First-principles data

At the transition-state theory on r²SCAN on r²SCAN+rVV10 geometries level, one NO molecule in densified form of amorphous SiO2 (remark: not checked against measurements; the glass is a bond-switching model; the search can miss sites where the gas takes an electron or reacts; uncertain by an order of magnitude or more; a real film may be far more permeable; in some cells a lower path may be missing) shows a log10 permeability in mol/(m s Pa) at 25 °C (dilute-gas limit, median of 5 cells) of -47.0, a log10 permeability in mol/(m s Pa) at 200 °C (dilute-gas limit, median of 5 cells) of -35.5, a log10 permeability in mol/(m s Pa) at 400 °C (dilute-gas limit, median of 5 cells) of -29.5 and a log10 permeability in mol/(m s Pa) at 900 °C (dilute-gas limit, median of 5 cells) of -23.5.